Crystal; Space group; System; Functional; Substitutional energy [eV]
C5Ta3V2; C2/m; B_C center (next to 3 Ta and 3 V), sublattice concentration 1/15; DFT (PBEsol); 0.1